Computed values

Q: What does SevenNet-l3i5 (machine-learned potential) give for W₃CrO₁₂ (space group P4/mmm)?
A: The lowest q = 0 optical phonon frequency ν_opt (minus sign if imaginary) is -457.3 cm⁻¹.

Q: What does DFT-PBE give for NiMgZn2 (space group P4/mmm)?
A: The lowest q = 0 optical phonon frequency ν_opt (minus sign if imaginary) is 123.8 cm⁻¹.

Task: estimate the DFT-PBEsol result for ScMg₂Se₃F (space group P6̄m2) (under biaxial strain of -3% in the (0001) plane).
Answer: lowest q = 0 optical phonon frequency ν_opt (minus sign if imaginary) 93.32 cm⁻¹

Task: estimate the DFT-PBEsol result for K₄CdP₂ (space group R3̄m).
Answer: lowest q = 0 optical phonon frequency ν_opt (minus sign if imaginary) 52.14 cm⁻¹

Q: What does PET-OMat-S (machine-learned potential) give for HfTaN (space group Pm)?
A: The lowest q = 0 optical phonon frequency ν_opt (minus sign if imaginary) is 75.32 cm⁻¹.

Task: estimate the GFN1-xTB (tight binding) result for GeSi5 (space group I-4m2).
Answer: lowest q = 0 optical phonon frequency ν_opt (minus sign if imaginary) 96.33 cm⁻¹

Q: What does DFT-PBEsol give for CdZn₅Se₆ (space group P3m1)?
A: The lowest q = 0 optical phonon frequency ν_opt (minus sign if imaginary) is 26.90 cm⁻¹.

Q: What does DFT (LDA) give for HfSiO4 (space group I-4m2) (-0.75% biaxial strain in the (001) plane)?
A: The lowest q = 0 optical phonon frequency ν_opt (minus sign if imaginary) is 188.6 cm⁻¹, the average high-frequency dielectric constant is 3.894, the orientationally averaged refractive index in the long-wavelength limit is 1.973 and the birefringence (ne − no) is 0.043.
Experimentally, unstrained HfSiO4 (phase not stated) has an electronic permittivity of 3.8.

Task: estimate the vdW-DF-cx result for RuNiSi2 (space group P21).
Answer: lowest q = 0 optical phonon frequency ν_opt (minus sign if imaginary) 142.2 cm⁻¹

Q: What does PET-MAD-S 1.6 (machine-learned potential) give for TiW (space group Cmmm)?
A: The lowest q = 0 optical phonon frequency ν_opt (minus sign if imaginary) is 141.1 cm⁻¹.

Task: estimate the MACE-MPA-0 (machine-learned potential) result for In2ScAlO6 (space group P4/mmm).
Answer: lowest q = 0 optical phonon frequency ν_opt (minus sign if imaginary) -275.2 cm⁻¹

Q: What does PBE+D3(BJ) give for HfAsI (space group P3m1) (-1% biaxial strain in the (0001) plane)?
A: The lowest q = 0 optical phonon frequency ν_opt (minus sign if imaginary) is 77.56 cm⁻¹ and the average high-frequency dielectric constant is 12.68.

Q: What does CHGNet 0.3.0 (machine-learned potential) give for chalcopyrite magnesium silicon nitride (space group I4̄2d) (under biaxial strain of -1.2% in the (001) plane)?
A: The lowest q = 0 optical phonon frequency ν_opt (minus sign if imaginary) is 236.1 cm⁻¹.

Q: What does PET-OMat-S (machine-learned potential) give for Mg₂Cd₂HgTe₅ (space group P3m1)?
A: The lowest q = 0 optical phonon frequency ν_opt (minus sign if imaginary) is 11.49 cm⁻¹.

Q: What does DFT-PBE give for NaNbO₃ (sodium metaniobate) (space group R3m)?
A: The lowest q = 0 optical phonon frequency ν_opt (minus sign if imaginary) is 90.30 cm⁻¹, the average high-frequency dielectric constant is 5.127, the orientationally averaged refractive index in the long-wavelength limit is 2.264 and the birefringence (ne − no) is -0.107.

Q: What does DFT-PBEsol give for Ca₂In₂O₅ (space group I4/mmm)?
A: The lowest q = 0 optical phonon frequency ν_opt (minus sign if imaginary) is -287.8 cm⁻¹.

Task: estimate the GFN1-xTB (tight binding) result for alpha-dibismuth triselenide.
Answer: lowest q = 0 optical phonon frequency ν_opt (minus sign if imaginary) 46.48 cm⁻¹

Task: estimate the MACE-MPA-0 (machine-learned potential) result for HfWSi₄ (space group Cmmm).
Answer: lowest q = 0 optical phonon frequency ν_opt (minus sign if imaginary) 109.3 cm⁻¹

Task: estimate the DFT (LDA) result for Li2AgAl (space group Fm-3m) (on the lattice of Li2AgSn).
Answer: lowest q = 0 optical phonon frequency ν_opt (minus sign if imaginary) 105.8 cm⁻¹

Task: estimate the PBE+D3(BJ) result for Pd3P2S8 (space group P-3m1).
Answer: lowest q = 0 optical phonon frequency ν_opt (minus sign if imaginary) 79.21 cm⁻¹, average high-frequency dielectric constant 7.241 and orientationally averaged refractive index in the long-wavelength limit 2.691

Task: estimate the Tersoff (force field) result for alpha-quartz SiO2 (space group P3121) (+1.5% biaxial strain in the (0001) plane).
Answer: lowest q = 0 optical phonon frequency ν_opt (minus sign if imaginary) 139.9 cm⁻¹

Task: estimate the DFT-PBE result for an isolated sheet of AlGa₅Se₆ (in-plane εxx = εyy = +1.5%).
Answer: lowest q = 0 optical phonon frequency ν_opt (minus sign if imaginary) 53.87 cm⁻¹

Q: What does PET-OMAD-S (machine-learned potential) give for Ti4Ta3VC8 (space group C2/m)?
A: The lowest q = 0 optical phonon frequency ν_opt (minus sign if imaginary) is 136.0 cm⁻¹.

Q: What does DFT-PBEsol give for h-BN-type magnesium monoxide (at a pressure of 12 GPa)?
A: The lowest q = 0 optical phonon frequency ν_opt (minus sign if imaginary) is 297.4 cm⁻¹.